LDA (VWN) gives tetragonal Li₄Cd₄TiAg (space group P4/m, no. 83) (remark: doubtful: it includes the strain energy of another functional's geometry) an alloy formation enthalpy from the P4/m parent compounds Li₂Cd₂Ag and Li₂Cd₂Ti of 52.22 meV/atom.